DFT results

formula & system & method & remark & result \\
\hline
hydroxylated m-ZrO$_{2}$($\bar{1}$11) with 4.5 bridging OH groups per nm² & reaction O-H* + O-Hf(NEtMe)3* → (O)2Hf(NEtMe)2* + HNEtMe (later ligand exchange; following O-H* + Hf(NEtMe)4 → O-Hf(NEtMe)3* + HNEtMe; the grafted Hf is bonded to two O of the surface), 1.33 nm² supercell & r2SCAN+rVV10 & not checked against measurements & best-site reaction energy, products separated 0.95 eV; ΔE$_{rxn}$ (adsorbed products, before desorption) 0.87 eV \\
dissociation of SiCl$_{2}$OC(CH$_{3}$)(CHC(CH$_{3}$)(O))* into acac* and SiCl$_{2}$* on Si-terminated PtSi(011) (b < a < c setting) & acac: acetylacetonate & optB88-vdW//rev-vdW-DF2 & not checked against measurements & surface reaction energy ΔE, each adsorbate in its own cell 0.85 eV \\
Si(110), with one H on each top Si atom & etch step (*Si)(*SiH)2SiF + F2(g) → (*Si)(*SiH)SiF2 + *SiHF (F2 breaking the Si-Si chain bond), 1.25 nm² cell & HSE06-D3(BJ)//r2SCAN+rVV10 with a CCSD(T) cluster correction & not checked against measurements; the molecule's second half may instead land elsewhere or escape & product energy relative to the separated reactants -7.11 eV \\
a-SiO$_{2}$ with a surface OH coverage of 4.1 per nm² & reaction O-[C4H12NSi]* + Hf(MeCp)2Me2 → O-Hf(MeCp)2Me* + [C4H12NSi]Me (Hf(MeCp)2Me2 = dimethylbis(methylcyclopentadienyl)hafnium) at a full inhibitor layer of bis(dimethylamino)dimethylsilane (bound by SiMe2(NMe2)2 + H* → SiC4H12N* + C2H7N; 2.1 per nm²), less one molecule per cell,, surface cell area 1.45 nm² & optB88-vdW//r2SCAN+rVV10 & not checked against measurements; one patch of a glass that a learned potential made; the reference layer relaxed to a lower form; the slab has a lower form & energy change of reaction from isolated reactants to adsorbed products -0.14 eV; ΔE$_{rxn}$ (separated reactants → separated products) -0.49 eV \\